Simulation summary

| Formula | Space group | System | Theory | Volume per atom [Å3/atom] |
|---|---|---|---|---|
| MoTa2W4 | R-3m | +2.4% uniaxial strain along [0001] | PBEsol | 16 |